Calculated properties

- MgScGaCl6 (P-31c): r2SCAN+rVV10 V/N 26 A^3/atom
- La8C3NCl4 (R-3m): r2SCAN V/N 23 A^3/atom